Computed values

| crystal | symmetry | system | theory | result |
|---|---|---|---|---|
| HfO2 | - | (001) film, about 8 Å thick, with S for the outermost O | PBEsol | mean distance to the nearest neighbour 2.123 Å; height between the outermost atoms 8.221 Å; distance from a replaced site to the nearest atom of the rest of the film 2.412 Å |
| Sn2SiGe3 | Cm | (010) face, 4.3-Å-thick slab passivated with hydrogen | HSE06 | ionization energy 5.40 eV |